Computed values

dissociation of SiH₃N(C(CH₃)(NCH(CH₃)₂))(CH(CH₃)₂)* into iPr-amd* and SiH₃* on Si-terminated NiSi₂(111), iPr-amd: N,N'-diisopropylacetamidinate / rev-vdW-DF2 / r(N···Si) of the scissile bond in the transition structure: 1.99 Å / magnitude of the imaginary vibrational wavenumber at the saddle point, slab kept rigid: 155 1/cm / q_ads(TS), net Bader charge: -0.40 e / change in forward activation energy on including zero-point energy: -0.01 eV
gas-phase reaction Hf(CH3O)3Cp + Si(NH2)4 → Hf(CH3O)3(NH2) + Si(NH2)3(cyclo[CHCHCHCHCH]), second reactant: a molecular model of an amino group; surface modeled: silicon nitride / PBE0-D3(BJ)//ωB97X-D3(BJ) (remark: not checked against measurements) / molar reaction enthalpy ΔrH at T = 298 K: 124.1 kJ mol⁻¹
MoSi₂(110) surface step CH₃CH₂C(a) → CH₃CHC(a) + H(a) (tetragonal phase, Mo/Si-terminated) / r²SCAN+rVV10//rev-vdW-DF2 (remark: not checked against measurements) / reaction energy at infinite separation of the adsorbed species: 0.41 eV
gaseous Ti(NiPr2)4 / PBE0-D3(BJ) / molecular dipole: 0.09 D / energy of the highest-lying occupied molecular orbital: -5.56 eV / computed HOMO–LUMO gap: 4.90 eV / ZPE: 2057.2 kJ mol⁻¹ / S°(298 K): 912 J/(mol K) / harmonic frequency of the strongest IR band: 3120 1/cm
amorphous SiO₂ with 4.1 OH/nm², trimethylaluminium adsorbed on a full inhibitor layer of bis(dimethylamino)dimethylsilane (bound by SiMe2(NMe2)2 + H* → SiC4H12N* + C2H7N; 2.1 per nm²), A = 1.45 nm² per cell / optB88-vdW//r²SCAN+rVV10 (remark: not checked against measurements; one patch of a glass that a learned potential made; the slab has a lower form) / adsorption energy for molecular (undissociated) adsorption, negative if favorable: -1.26 eV
a-InGaZnO₄, In atom (neighbours O at 2.06, 2.09, 2.13, 2.18 and 2.27 Å; nearest metal Ga at 2.95 Å; 5.28 Å from the defect) at an O vacancy holding one H (charge 0; as H on metal; the missing O was bonded to 2 In and 1 Zn; nearest metals In at 1.9 Å, In at 2.2 Å, Zn at 2.4 Å, Ga at 3.4 Å and Ga at 3.6 Å) / r2SCAN (remark: a learned potential made the glass; it may ionize in a larger cell; this form is never the stable one in HSE06) / Ns↑ − Ns↓ in the atom's PAW sphere: 0.003 electrons / p-electron spin moment of the atom within its PAW sphere: 0.001 electrons / on-site d spin population (PAW sphere): 0.000 electrons
Ru(EtCp)2 adsorbed on Ru(0001) precovered with 5.0 O per nm², in-plane cell area 1.59 nm² / optB88-vdW//rev-vdW-DF2 (remark: the same calculation in rev-vdW-DF2 missed its lab check on clean surfaces) / chemisorption or physisorption energy (negative if bound): -1.48 eV / change in adsorption energy relative to the clean surface (positive = weaker binding): -0.03 eV
(2×1) Si(100) with Cl on every dimer atom, one each, etch step (*Si)SiCl3 → *SiCl + SiCl2(g) (SiCl2 leaving; once the site has reacted with 2 Cl2), surface area of 1.18 nm² per cell / transition-state theory on r²SCAN+rVV10 (remark: this method missed its lab check on barriers; includes the strain of a crowded layer) / log10 of the first-order rate constant k (s⁻¹) for crossing the barrier at 25 °C: -2.2 / log10 of the first-order rate constant k (s⁻¹) for crossing the barrier at 250 °C: 4.3 / log10 of the first-order rate constant k (s⁻¹) for crossing the barrier at 600 °C: 7.8
gas-phase reaction MoH2Cp2 + SiCl(OSiH3)3 → MoH2CpCl + Si(OSiH3)3(cyclo[CHCHCHCHCH]), second reactant: a molecular model of a chloride; surface modeled: silica / PBE0-D3(BJ)//ωB97X-D3(BJ) (remark: not checked against measurements) / molar reaction enthalpy ΔrH at T = 298 K: 192.5 kJ mol⁻¹
aqueous reaction Si(NH₂)₂F-NHSiH₃ + H₂PO₄⁻ (Si–N scission, SiN_x cluster model), plus 3 explicit H2O, etchant conc. 1 M, proceeding associatively / ωB97M-V/SMD//B3LYP-D4 (remark: this method missed its lab check) / free energy of the pre-reaction complex with respect to the isolated reactants at 25 °C: 15.6 kJ mol⁻¹ / relative Gibbs energy of TS1 (Si-O bond forming and H transfer, 25 °C, separated reactants taken as zero): 26.1 kJ mol⁻¹ / ΔG(INT1, adduct) at 25 °C relative to separated reactants: -30.1 kJ mol⁻¹ / relative Gibbs energy of TS2 (hydrogen transfer, 25 °C, separated reactants as zero): 0.8 kJ mol⁻¹ / free energy of intermediate 2 (an adduct) with respect to the isolated reactants at 25 °C: -11.3 kJ mol⁻¹
polar orthorhombic (Pca21) HfO2 with Ta on 12.5% of the cation sites and N on 6.25% of the anion sites, stress-free, one quasi-random Hf28Ta4O60N4 cell, single domain, axis 1 the long one and 3 along the polarization as counted from fluorite / LDA (remark: not checked against measurements) / elastic modulus C44: 95 GPa / elastic modulus C55: 102 GPa / elastic modulus C66: 144 GPa
the gas-phase dissociation WO2H2 → WO2H + H / CCSD(T)//ωB97X-D3(BJ) (remark: not checked against measurements; some of this molecule's thresholds have a large triples correction) / energy required to break the bond at T = 0 K: 3.46 eV
Σ51 (551)[1-10] symmetric tilt grain boundary in rock-salt TiC / RPBE (remark: not checked against measurements) / grain boundary energy: 1.590 J/m2
W_Cu in Cu(110) (site depth 3.7 Å) / RPBE on rescaled rev-vdW-DF2 geometries (remark: the same calculation in rev-vdW-DF2 missed its lab check on pure metals) / substitution energy of W for Cu relative to bulk W and bulk Cu: 2.08 eV
m-HfO₂(1̄11) surface with mixed hydroxylation, 2.3 bridging and 2.3 terminal OH per nm², reaction O-H* + Zr(NMe2)4 → O-Zr(NMe2)3* + HNMe2 (first ligand exchange), A = 1.31 nm² per surface cell / rev-vdW-DF2//r²SCAN+rVV10 (remark: not checked against measurements) / adsorption energy before reaction, E(adsorbed) − E(separated): -2.51 eV / reaction energy with both reactants and products at infinite separation: -3.00 eV / reaction energy from separated reactants to adsorbed products, before desorption: -2.84 eV
H₃O⁺-promoted hydrolysis of the Si–F bond of Si(OH)₂F-F in aqueous acid, plus 3 explicit H2O, etchant conc. 1 M, proceeding associatively / r²SCAN-D4/SMD//B3LYP-D4 (remark: this method missed its lab check; probably too high, as the hydronium must stay beside the bond) / Gibbs free energy of the product complex relative to the separated reactants at 25 °C: 54.5 kJ mol⁻¹
gaseous InMe(tBu), name: (tert-butyl)(methyl)indium / ωB97X-D3(BJ) / ZPVE: 4.226 eV
O-deficient monoclinic ZrO₂ (P21/c) with 6.25% of O sites vacant and uncompensated, fully relaxed Zr₃₂O₆₀ supercell / r2SCAN (remark: not checked against measurements) / direction-averaged clamped-strain static permittivity: 20.7 / direction-averaged optical permittivity: 6.21 / ε_min^S (static, smallest principal value): 16.9 / middle principal static relative permittivity at fixed strain: 21.8 / largest principal static dielectric constant at fixed strain: 23.4
bare β-Si3N4(10-10), etch step CHF3(g) → CHF2 (on 1 N) + F (on 1 Si), with the surface's N-Si parted (CHF3 breaking its C-F bond), 1.32 nm² cell / HSE06-D3(BJ)//r²SCAN+rVV10 (remark: not checked against measurements) / E_ads = E(surface + reactant) − E(surface) − E(reactant): -0.49 eV / energy of reaction (infinitely separated reactants to product): -4.60 eV
vertical stack of monolayer Bi₂Se₃ (top) and polar monolayer α-In₂Se₃ (bottom), (1×1)/(1×1) heterostructure, polar layer lattice-matched by strain and polarized away from the Bi₂Se₃ on its six-coordinate side / HSE06 on r²SCAN+rVV10 geometries (remark: not checked against measurements) / valence band edge Ev relative to the upper vacuum level (at fractional position 0.19 along the line from Γ to K): -6.354 eV / proportion of the valence-band-edge state localised in layer 1 from the bottom: 14 % / proportion of the valence-band-edge state localised in layer 2 from the bottom: 86 % / conduction band minimum at Γ relative to the top vacuum level: -5.471 eV / layer 1 contribution to the CBM (layers counted from the bottom): 91 % / layer 2 contribution to the CBM (layers counted from the bottom): 9 %
a shorted capacitor of polar (Pca21) Hf0.5Zr0.5O2 (111) between Rh(111) electrodes, 6 cation planes thick, ordered alloy, fcc Rh strained to fit the film, abrupt single-domain model, polarization counted from cubic fluorite / PBEsol on r²SCAN+rVV10 geometries (remark: not checked against measurements) / out-of-plane electric field in the film (negative when opposite to the polarization): 0.6 MV/cm
gas-phase ion-pair formation e⁻ + Ru(C4H6)(CO) → Ru(CO)⁻ + 1,3-C4H6⁺ + e⁻, ligand: butadiene / B2GP-PLYP-D3(BJ)//ωB97X-D3(BJ) (remark: not checked against measurements; spin-contaminated) / Eth (thermochemical, 0 K): 10.57 eV
gas-phase dissociative ionization e⁻ + HCOOMe → OCH3⁺ (rearranged) + HCO + 2 e⁻, parent molecule: methyl formate / CCSD(T)//ωB97X-D3(BJ) / Eth (thermochemical, 0 K): 11.39 eV
vacancy on an inner site of N in free-standing monolayer WSi2N4 / rev-vdW-DF2 (remark: not checked against measurements) / formation energy of the neutral defect relative to gas-phase N₂: 4.64 eV
bare Mo(110) versus amorphous SiO2 with 4.1 OH per nm², initial uptake of Mo(CO)6 after the inhibitor methanesulfonic acid (100 Pa; a full layer wherever it stays), precursor at 10 Pa / transition-state theory on optB88-vdW//r²SCAN+rVV10 (no better than guessing on published processes) (remark: r2SCAN+rVV10 missed its lab check on sticking probabilities; first steps on ideal surfaces, not a film's selectivity; one patch of a glass that a learned potential made; the slab has a lower form; this approach missed its lab check on selectivity; uptake on Mo(110) may be too low) / lg of the substrate-to-substrate uptake rate ratio, Mo(110) divided by SiO₂, T = 150 °C: -3.1 / lg of the substrate-to-substrate uptake rate ratio, Mo(110) divided by SiO₂, T = 250 °C: -3.3
amorphous In-Ga-Zn oxide (In:Ga:Zn = 1:4:1), O atom (bonded to 4 Ga; 3.18 Å from the defect) at an O vacancy holding one H (charge +1; as H on metal; the missing O was bonded to 3 Ga; nearest metals Ga at 1.8 Å, Ga at 2.0 Å, Ga at 2.2 Å, Ga at 3.1 Å and Zn at 3.1 Å) / HSE06 on r²SCAN geometries (remark: such values missed their lab check; a learned potential made the glass) / ¹⁷O quadrupole coupling constant (C_Q): -3.11 MHz
cyclo[CH2CH2CH2CHCH] adsorbed on Si-terminated C49-TiSi2(021) (axes a < c < b) / r²SCAN+rVV10//rev-vdW-DF2 (remark: the same calculation in rev-vdW-DF2 missed its lab check on binding energies) / ΔG of adsorption at 200 °C and a pressure of 10 Pa, harmonic adsorbate model: -0.08 eV / ΔG of adsorption at 300 °C and a pressure of 10 Pa, harmonic adsorbate model: 0.19 eV / ΔG of adsorption at 400 °C and a pressure of 10 Pa, harmonic adsorbate model: 0.47 eV
AlN (101̄0) surface, bare before adsorption, with 6.5 × 10¹⁴ F atoms/cm² adsorbed, surface area of 0.93 nm² per cell / r²SCAN+rVV10 (remark: a rebuilt layer, which a real surface needn't reach; from a provisional projection) / avg. ICOHP (Al–N back bonds, intact), before modification, surface Al binding 1 added F: -6.04 eV / mean ICOHP of the intact Al–N back bonds after modification, for surface Al bonded to 1 added F: -5.96 eV
180° domain wall on the (314̄0) plane in wurtzite InN, IDB* inversion domain boundary, kinks every 3½ unit cells, wall step by motion of these kinks, biaxial strain of +2% normal to the c axis / r²SCAN+rVV10 (remark: not checked against measurements; one structure has almost no gap; small changes of the gap are unreliable) / computed bandgap energy (of a single domain, on the supercell's k-mesh): 0.1 eV / computed bandgap energy (with the walls, on the supercell's k-mesh): 0.0 eV / ΔEv (relative to single domain): 0.08 eV / conduction band minimum relative to that of a single domain: -0.02 eV
a free-standing (011) film of 8 cation layers cut from polar orthorhombic (Pca21) Hf0.5Zr0.5O2, polar axis c, Hf and Zr in alternate planes, with 2 H2O taken up on each face and 1 × (H⁺ taken off on the positive face and H⁺ added on the negative face) per 37 Å² cell / LDA on r²SCAN+rVV10 geometries (remark: not checked against measurements; rough, as the bare film leaves this phase) / H₂O adsorption energy per cell relative to the bare film (negative = favorable): -6.382 eV
XeF₂ adsorbed on the clean TiN(100) surface, coverage 0.86 per nm², reacted: split into Xe (on Ti) and 2 × F (on Ti), 2 Xe-F bonds opened / r²SCAN+rVV10 / summed Bader charge over the original adsorbate atoms: -1.36 e / adsorbate-induced work-function shift, Δφ: 0.86 eV
amorphous ternary oxide containing indium and zinc in a mole ratio of 1 to 5, In atom (neighbours O at 2.16, 2.16, 2.19, 2.22, 2.24 and 2.31 Å; nearest metal Zn at 3.06 Å; 3.88 Å from the defect) at interstitial H (charge 0; as H on metal; nearest metals Zn at 1.7 Å, Zn at 1.7 Å, In at 2.8 Å, Zn at 3.0 Å and In at 3.0 Å) / LAK on r²SCAN geometries (remark: a learned potential made the glass; the structure isn't a minimum in HSE06; the isotropic part lacks core polarization; this form is never the stable one in HSE06) / isotropic hyperfine interaction with the indium-115 nucleus: -52.2 MHz / principal ¹¹⁵In hyperfine coupling constant of least magnitude: -50.6 MHz / intermediate-magnitude principal value of the ¹¹⁵In hyperfine tensor: -51.4 MHz / largest-magnitude eigenvalue of the In-115 hyperfine matrix: -54.5 MHz